Calculated properties

| Formula | Space group | System | Theory | Result |
|---|---|---|---|---|
| NaAlAsH | P63mc | at 3 GPa | PBEsol+D3(BJ)-ATM | lowest optical phonon at the zone centre (negative if imaginary) 76.90 cm⁻¹; mean electronic relative permittivity 6.944; long-wavelength refractive index (mean over directions) 2.635; birefringence (extraordinary less ordinary index) -0.441 |
| Hf2WPd | P4/mmm | +4.5% uniaxial strain along [110] | PBEsol | lowest optical phonon at the zone centre (negative if imaginary) 82.13 cm⁻¹ |